First-principles data

| Crystal | Symmetry | Case | Method | Result |
|---|---|---|---|---|
| SnGe7 | Imm2 | Si substituting for Ge (site 7 of 7), on 1 of 28 sublattice sites | r2SCAN | lattice constant a 4.077 Å; lattice constant b 26.82 Å; lattice constant c 7.077 Å; mean distance from the doped site to its 4 nearest neighbours 2.446 Å; change in volume per atom -0.463 % |
| Hf2Zr2S5Te3 | - | 2D form | r2SCAN | lattice constant a 3.738 Å; lattice constant b 13.13 Å; height between the outermost atoms 3.905 Å |
| TaWS3Se | - | sheet | r2SCAN | lattice constant a 3.303 Å; lattice constant b 5.728 Å; height between the outermost atoms 3.247 Å |
| In4AlAs4Sb | I-4m2 | Cd substituting for Al, 1 in 5 | r2SCAN | lattice constant a 4.323 Å; lattice constant c 30.70 Å; mean distance from the doped site to its 4 nearest neighbours 2.671 Å; change in volume per atom 0.750 % |
| bixbyite Y2O3 | - | Se substituting for O, on 1 of 24 sublattice sites | HSE06 | lattice constant a 10.69 Å; mean distance from the doped site to its 4 nearest neighbours 2.672 Å; change in volume per atom 2.889 % |
| Ba4Fe3PbO12 | Im-3m | Sr substituting for Ba, on 1 of 8 sublattice sites | r2SCAN | lattice constant a 8.032 Å; mean distance from the doped site to its 12 nearest neighbours 2.799 Å; change in volume per atom -0.856 % |
| In4GaAl3N8 | Cm | - | r2SCAN | lattice constant a 22.36 Å; lattice constant b 3.316 Å; lattice constant c 5.797 Å |
| Ni2AuSn4 | R-3m | Zn substituting for Au, 1 in 4 | r2SCAN | lattice constant a 4.248 Å; lattice constant c 26.39 Å; mean distance from the doped site to its 8 nearest neighbours 2.790 Å; change in volume per atom -0.257 % |